According to r2SCAN meta-GGA, HfZr3C2S2 (P3m1) (remark: metallic, and in good metals electrons carry most of the heat) has a K/G of 1.42, a longitudinal wave velocity of 6.82 km s⁻¹, a transverse speed of sound of 4.11 km s⁻¹, a Debye velocity of 4.54 km s⁻¹, a θD of 544 K and a minimum lattice thermal conductivity of 1.4 W/(m K).